Computed values

| Crystal | System | Functional | Remark | Result |
|---|---|---|---|---|
| Ni2Al3(10-11)-Al surface carrying an atomic C adlayer | slab area 1.21 × 10⁻¹⁴ cm² per cell | r2SCAN+rVV10//rev-vdW-DF2 | not checked against measurements; lies above a mixture of thinner and denser layers in rev-vdW-DF2 | average formation energy per adsorbed species at 5.0 per square nanometre, relative to CH4 and H2 in the gas phase 1.79 eV |
| adlayer of ZrCp on Al-terminated D023-ZrAl3(110) | slab area 1.47 × 10⁻¹⁴ cm² per cell | r2SCAN+rVV10//rev-vdW-DF2 | not checked against measurements; may be too high, as it was run without spin | E_form per adsorbate (mean, 0.7 nm⁻², reference states Zr(s), CH4(g), H2(g)) 3.96 eV; E_form per adsorbate (mean, 1.4 nm⁻², reference states Zr(s), CH4(g), H2(g)) 3.95 eV; E_form per adsorbate (mean, 2.0 nm⁻², reference states Zr(s), CH4(g), H2(g)) 3.96 eV; E_form per adsorbate (mean, 2.7 nm⁻², reference states Zr(s), CH4(g), H2(g)) 4.05 eV; E_form per adsorbate (mean, 3.4 nm⁻², reference states Zr(s), CH4(g), H2(g)) 4.31 eV; E_form per adsorbate (mean, 4.1 nm⁻², reference states Zr(s), CH4(g), H2(g)) 4.53 eV |
| an adlayer of Me-amd on Al/Ru-terminated RuAl(110) | 1.77 nm² cell, Me-amd: N,N'-dimethylacetamidinate | rev-vdW-DF2 | not checked against measurements; a forced packing, past saturation | adlayer formation energy per adsorbate at 3.9 nm⁻², from CH4(g), NH3(g) and H2(g) 3.45 eV |
| adlayer of atomic Cu on Al/Cu-terminated θ-CuAl2(101) | slab area 1.41 × 10⁻¹⁴ cm² per cell | r2SCAN+rVV10//rev-vdW-DF2 | not checked against measurements; the surface itself rearranges | mean energy of formation per adsorbate from Cu(s) at 6.4 per nm² -0.15 eV; mean energy of formation per adsorbate from Cu(s) at 23.4 per nm² 0.09 eV |
| cyclopentadienylrhodium (RhCp) adlayer on Rh(100) | slab area 1.82 × 10⁻¹⁴ cm² per cell | optB88-vdW//rev-vdW-DF2 | not checked against measurements | E_form per adsorbate (mean, 0.6 nm⁻², reference states Rh(s), CH4(g), H2(g)) 4.45 eV; E_form per adsorbate (mean, 1.1 nm⁻², reference states Rh(s), CH4(g), H2(g)) 4.38 eV; E_form per adsorbate (mean, 1.7 nm⁻², reference states Rh(s), CH4(g), H2(g)) 4.45 eV; E_form per adsorbate (mean, 2.8 nm⁻², reference states Rh(s), CH4(g), H2(g)) 4.43 eV; E_form per adsorbate (mean, 3.3 nm⁻², reference states Rh(s), CH4(g), H2(g)) 4.53 eV; E_form per adsorbate (mean, 3.9 nm⁻², reference states Rh(s), CH4(g), H2(g)) 4.66 eV |
| OH* on Al/Cu-terminated η2-CuAl(001) (b < c < a) | slab area 1.23 × 10⁻¹⁴ cm² per cell | r2SCAN+rVV10//rev-vdW-DF2 | not checked against measurements; the surface itself rearranges; at best metastable in rev-vdW-DF2; may be far too high, as forms that rebuild the surface were set aside | average formation energy per adsorbed species at 13.0 per square nanometre, relative to H2O and H2 in the gas phase -1.31 eV |
| Ir(100) slab with a CH2CHCH2 adsorbate layer | slab area 1.19 × 10⁻¹⁴ cm² per cell | RPBE//rev-vdW-DF2 | - | average formation energy per adsorbed species at 0.8 per square nanometre, relative to CH4 and H2 in the gas phase 2.48 eV; average formation energy per adsorbed species at 1.7 per square nanometre, relative to CH4 and H2 in the gas phase 2.51 eV; average formation energy per adsorbed species at 2.5 per square nanometre, relative to CH4 and H2 in the gas phase 2.53 eV; average formation energy per adsorbed species at 3.4 per square nanometre, relative to CH4 and H2 in the gas phase 2.57 eV; average formation energy per adsorbed species at 4.2 per square nanometre, relative to CH4 and H2 in the gas phase 2.93 eV; average formation energy per adsorbed species at 5.0 per square nanometre, relative to CH4 and H2 in the gas phase 3.28 eV |